Ba<sub>3</sub>LiO<sub>9</sub>Re<sub>2</sub> [P-3m1] | r2SCAN meta-GGA | Ba 5p PDOS per atom integrated over occupied states: 5.9 | barium 5p band centre (filled states only, Fermi level at zero): -12.69 eV | Re 5d PDOS per atom integrated over occupied states: 4.2 | rhenium 5d band centre (filled states only, Fermi level at zero): -5.53 eV | O 2p PDOS per atom integrated over occupied states: 5.0 | oxygen 2p band centre (filled states only, Fermi level at zero): -4.58 eV
RaSbO2At [Cmcm] | r²SCAN+rVV10 | At 6p PDOS per atom integrated over occupied states: 5.7 | DOS-weighted average of E − E<sub>VBM</sub> over occupied At 6p states: -1.34 eV
K<sub>4</sub>MnMo<sub>3</sub>O<sub>12</sub> [P-1] | r²SCAN+U | O 2p PDOS per atom integrated over occupied states: 4.9 | DOS-weighted average of E − E<sub>VBM</sub> over occupied O 2p states: -3.21 eV
Fe<sub>2</sub>InPt<sub>8</sub> [C2/m] | r2SCAN meta-GGA | In 5p PDOS per atom integrated over occupied states: 2.3 | indium 5p band centre (filled states only, Fermi level at zero): -4.59 eV
MoS<sub>2</sub>Te<sub>4</sub>W<sub>2</sub> [P3m1] | r²SCAN+rVV10 | Te 5p PDOS per atom integrated over occupied states: 4.1 | tellurium 5p band centre (filled states only, Fermi level at zero): -3.26 eV | S 3p PDOS per atom integrated over occupied states: 4.4 | sulfur 3p band centre (filled states only, Fermi level at zero): -4.51 eV
BiIn<sub>4</sub>Sn [Pmmn] | r2SCAN meta-GGA | In 5s PDOS per atom integrated over occupied states: 1.4 | indium 5s band centre (filled states only, Fermi level at zero): -4.40 eV | In 5p PDOS per atom integrated over occupied states: 1.6 | indium 5p band centre (filled states only, Fermi level at zero): -3.68 eV | Sn 5s PDOS per atom integrated over occupied states: 1.5 | tin 5s band centre (filled states only, Fermi level at zero): -6.59 eV
CrGdO<sub>6</sub>Se [P-31c] | r²SCAN+U | Gd 5d PDOS per atom integrated over occupied states: 1.1 | DOS-weighted average of E − E<sub>VBM</sub> over occupied Gd 5d states: -4.05 eV | Gd 4f PDOS per atom integrated over occupied states: 7.1 | DOS-weighted average of E − E<sub>VBM</sub> over occupied Gd 4f states: -3.46 eV | Cr 3d PDOS per atom integrated over occupied states: 4.1 | DOS-weighted average of E − E<sub>VBM</sub> over occupied Cr 3d states: -2.00 eV
Al<sub>2</sub>Au<sub>8</sub>Si [Immm] | r2SCAN meta-GGA | Au 5d PDOS per atom integrated over occupied states: 9.7 | gold 5d band centre (filled states only, Fermi level at zero): -5.15 eV | Al 3p PDOS per atom integrated over occupied states: 2.6 | aluminum 3p band centre (filled states only, Fermi level at zero): -4.32 eV | Si 3p PDOS per atom integrated over occupied states: 3.1 | silicon 3p band centre (filled states only, Fermi level at zero): -4.85 eV